Computed values

At the r2SCAN level, CaY6ThC10 in Pm shows a B0 of 98 GPa.